| Crystal | Space group | Functional | Result |
|---|---|---|---|
| As4 Co4 Sc3 | Immm | r²SCAN | atomic volume 15 Å^3/atom |
| Li1 Mo2 O4 | C2/m | r²SCAN+rVV10 | B0 130 GPa |
| Cl5 K3 Mo1 | Cmcm | r²SCAN+U+rVV10 | magnetic moment per atom 0.0 Bohr magnetons per atom |
| Pt3 Se4 Te2 | P3m1 | optB86b-vdW | theoretical energy band gap 0.0 eV |